Simulation summary

Within GGA-PBEsol, monoclinic AlScN2 (space group C2/m) is found to have a lattice parameter a of 10.03 Å, a lattice constant b of 3.025 Å, a c of 5.258 Å, a mass density of 4.218 g cm⁻³, a mean nearest-neighbour (NN) spacing of 2.096 Å and a conventional-cell β of 99.48 °.
A phosphorus-on-sulfur substitution (site 5 of 7) in trigonal TaW3S7Se (space group P3m1) (4.76% P doping) was studied in PBE+D3(BJ), where its lattice parameter a equals 3.207 Å, its c equals 24.23 Å, its average bond length at the dopant site (3 nearest neighbors) equals 2.458 Å and its lattice volume change on a per-atom basis equals -0.066 %.
Within GGA-PBEsol, rhombohedral GaScO3 (space group R32) is found to have a lattice parameter a of 5.154 Å, a c of 13.93 Å, a mass density of 5.059 g cm⁻³, a mean nearest-neighbour (NN) spacing of 1.994 Å and a mean nearest-neighbour (NN) distance of gallium for a coordination number of 6 of 2.027 Å.
Within GGA-PBEsol, hexagonal ZrSiC2 (space group P6_3mc) is found to have a lattice parameter a of 3.286 Å, a c of 11.24 Å, a mass density of 4.531 g cm⁻³, a mean nearest-neighbour (NN) spacing of 1.971 Å and a minimum atomic pair distance r_min of 1.898 Å.
Within r²SCAN, a tungsten-on-molybdenum substitution in tetragonal MoNa2O4 (space group I4_1/amd) (on 1 of 4 sublattice sites) is found to have a lattice parameter a of 6.406 Å, a c of 9.065 Å and a lattice volume change on a per-atom basis of 0.263 %.
Within GGA-PBEsol, Bi substituting for Si in HfNi2Si2 (space group I4/mmm) (1 in 10) is found to have a lattice parameter a of 3.767 Å, a c of 9.759 Å, an average bond length at the dopant site (5 nearest neighbors) of 2.518 Å and a lattice volume change on a per-atom basis of 4.607 %.
Within GGA-PBEsol, Ta2Nb2AsP3 (space group C2) is found to have a lattice parameter a of 4.731 Å, a lattice constant b of 11.37 Å and a c of 4.731 Å.
Within r²SCAN, a tin-on-aluminum substitution in tetragonal Al2AsSb (space group P-4m2) (on 1 of 16 sublattice sites) is found to have a lattice parameter a of 4.224 Å, a c of 5.949 Å, an average bond length at the dopant site (4 nearest neighbors) of 2.775 Å and a lattice volume change on a per-atom basis of 1.772 %.
Within GGA-PBEsol, an indium-on-magnesium substitution (site 2 of 2) in orthorhombic CdMg3F8 (space group Cmcm) (on 1 of 6 sublattice sites) is found to have a lattice parameter a of 6.423 Å, a lattice constant b of 13.80 Å, a c of 6.900 Å, an average bond length at the dopant site (6 nearest neighbors) of 2.192 Å and a lattice volume change on a per-atom basis of 6.285 %.
Within PBE+D3(BJ), orthorhombic V2O2ClBr (space group Pmm2) is found to have a lattice parameter a of 3.369 Å, a lattice constant b of 3.757 Å, a c of 8.016 Å, a mass density of 4.079 g cm⁻³, a mean nearest-neighbour (NN) spacing of 2.108 Å and a mean interlayer distance of 8.016 Å.
orthorhombic Al2GaN3 (space group Immm) was studied in GGA-PBE, where its lattice parameter a equals 2.928 Å, its lattice constant b equals 4.139 Å and its c equals 8.790 Å.
Hf2Se3S (space group Cm) was studied in PBE+D3(BJ), where its lattice parameter a equals 13.61 Å, its lattice constant b equals 3.691 Å, its c equals 6.380 Å, its mass density equals 7.346 g cm⁻³, its mean nearest-neighbour (NN) spacing equals 2.603 Å and its conventional-cell β equals 117.9 °.